Compound & System & Theory & Remark & Result \\
\hline
W replacing Co at the coincident-site interface formed by Si-terminated CoSi$_{2}$(111) and N-terminated WC-type TaN(0001) & solute occupying an Co site 1.5 Å from the interface plane, one per 0.86 nm², surface cells matched 7:12, rotated by 10.9°, TaN strained -2.2% and -2.2% & r2SCAN & not checked against measurements; an idealized interface, with no sites tried inside the TaN; a lower structure may exist; the clean interface may be only metastable & segregation energy from its most stable form, off the lattice sites beside an empty Co site, in bulk CoSi2 (negative if bound) -1.14 eV \\
Mg substituting for Co at the Σ11 (113)[1-10] symmetric tilt grain boundary in fluorite CoSi2 & one solute atom per 0.94 nm² & r2SCAN & not checked against measurements & segregation energy from its most stable form, off the lattice sites beside an empty Co site, in bulk CoSi2 (negative if bound) (most stable site) -2.34 eV \\